{"formula": "monoclinic WTaAuTe5", "sg": "P21/m", "xc": "r2SCAN+rVV10", "ΔEf [eV/atom]": -0.2}
{"formula": "NaFeO2", "sg": "R3", "case": "(2-1-13) surface", "xc": "r²SCAN", "remark": "may be polar", "surface energy [J m⁻²]": 0.9}
{"formula": "rhombohedral In4C4PH12F13", "sg": "R3m", "xc": "r²SCAN", "volume [A^3/atom]": 11}
{"formula": "VWN3", "sg": "P21212", "xc": "r²SCAN", "theoretical density [g/cm³]": 8.80, "cohesive energy per atom [eV/atom]": 5.99, "total density of states (TDOS) at EF [per eV per atom]": 0.408}
{"formula": "LaNiAl3", "sg": "I4mm", "xc": "r²SCAN", "theoretical density [g/cm³]": 4.81, "decomposition energy (negative if stable) [meV atom⁻¹]": 47, "cohesive energy per atom [eV/atom]": 4.44, "total density of states (TDOS) at EF [per eV per atom]": 0.52}
{"formula": "monoclinic V4Ga2O9", "sg": "C2/c", "xc": "r2SCAN+U", "ΔEf [eV/atom]": -2.4}
{"formula": "trigonal AlScPdTe5", "sg": "P3m1", "xc": "r2SCAN+rVV10", "volume [A^3/atom]": 29}
{"formula": "trigonal AlHfC", "sg": "P3", "xc": "r²SCAN", "theoretical density [g/cm³]": 8.74, "decomposition energy (negative if stable) [meV atom⁻¹]": 93, "cohesive energy per atom [eV/atom]": 6.51, "total density of states (TDOS) at EF [per eV per atom]": 0.21}
{"formula": "orthorhombic LiK2RbGe2Si2 (010)", "sg": "Pmmn", "xc": "r²SCAN", "surface energy [J m⁻²]": 0.2}
{"formula": "O3-type Ni2BiNa3O6", "xc": "r2SCAN+U", "theoretical density [g/cm³]": 6.02, "decomposition energy (negative if stable) [meV atom⁻¹]": -32}
{"formula": "hexagonal Al5Mn", "sg": "P-62m", "xc": "r²SCAN", "total magnetic moment per atom [μB/atom]": 0.0}
{"formula": "monoclinic Al2Te2S", "sg": "P21/c", "xc": "r2SCAN+rVV10", "volume [A^3/atom]": 30}
{"formula": "BaCa2O3", "sg": "Pnma", "xc": "r²SCAN", "volume [A^3/atom]": 21}
{"formula": "Co3Pt2Cu3", "sg": "P4mm", "xc": "r²SCAN", "highest magnetic moment on any atom [μB]": 2.14, "magnetic polarization J [T]": 0.79, "magnitude of the spin polarization at the Fermi level [%]": 60, "energy of the lowest non-ferromagnetic order relative to the ferromagnetic state [meV per magnetic atom]": 11}
{"formula": "orthorhombic InNi3Co2", "sg": "Cmmm", "xc": "r²SCAN", "theoretical density [g/cm³]": 9.35, "decomposition energy (negative if stable) [meV atom⁻¹]": 129, "cohesive energy per atom [eV/atom]": 4.26, "total density of states (TDOS) at EF [per eV per atom]": 0.56}
{"formula": "orthorhombic BNO4", "sg": "P212121", "xc": "r2SCAN+rVV10", "theoretical density [g/cm³]": 2.03, "cohesive energy per atom [eV/atom]": 4.90}